DFT results

At the PET-MAD-S 1.6 (machine-learned potential) level, the (101) surface of gamma-ZrH in P42/mmc (5.4 Å film) shows a surface energy γ of 1.60 J/m^2.
According to r²SCAN+SOC, W substituting for Nb (14-fold site) in Nb8V in I4/mmm (6.25% W) has a DOS near EF (about ±0.4 eV) of 1.328 states/eV per atom.
According to PBEsol+D3(BJ), the (010) surface of lithium azide (LiN3) in C2/m (11.5 Å film) (remark: doubtful: it includes the strain energy of another functional's geometry) has a surface energy γ of 0.44 J/m^2.
According to DFT-HSE06, Rb6Na2Au4Bi3Sb in Cm has a formation energy from the elements of -0.44 eV per atom.